Computed values

orthorhombic Sc2GaTe (#63) was studied in r2SCAN, where its average volume per atom equals 22.6 Å^3/atom. S at the Se position (S_{Se}) (site 2 of 3) in triclinic Tl2GeSe3 (#2) (1 in 18) was studied in HSE06, where its calculated maximum gap around the Fermi energy equals 1.927 eV and its calculated E_LUMO − E_HOMO equals 1.927 eV. In experiments on undoped Tl2GeSe3 (triclinic, P-1), the band gap is 1.7 eV.